DFT results

r²SCAN+rVV10 run on 2H-SnS2 finished: G-modulus = 23 GPa, tensile modulus = 56 GPa
DFT-r2SCAN run on Ba6Ge5N2 (space group Pmmn, no. 59) finished: G-modulus = 23 GPa, tensile modulus = 58 GPa